Task: estimate the GGA-PBEsol result for Hf3RhCu2 (space group P4/mmm).
Answer: lowest optical phonon at the zone centre (negative if imaginary) 59.32 cm⁻¹

Q: What does GGA-PBEsol give for InAl7As5Bi3 (space group R3m)?
A: The lowest optical phonon at the zone centre (negative if imaginary) is 21.72 cm⁻¹.

Task: estimate the r²SCAN result for RuPtGaAl (space group F-43m).
Answer: lowest optical phonon at the zone centre (negative if imaginary) 158.8 cm⁻¹, electron-phonon coupling constant λ 0.228 and electrons' mean free path at 300 K 30.40 nm

Q: What does r²SCAN give for In4AsSb3 (space group Pmm2) (-1% biaxial strain in the (001) plane)?
A: The lowest optical phonon at the zone centre (negative if imaginary) is 38.87 cm⁻¹.